First-principles data

Task: estimate the r²SCAN+rVV10 result for Cl adsorbed on clean Pt(110), coverage 2.3 nm⁻² (0.87 nm² cell) (remark: from a provisional projection; its electronic state is in doubt; r2SCAN+rVV10's magnetism here may be an artefact).
Answer: arithmetic mean of the Cl-Pt ICOHP over added Cl atoms bonded to 2 Pt -2.36 eV and ICOBI-derived mean bond order of Cl–Pt bonds formed by added Cl having 2 Pt in the first coordination shell 0.35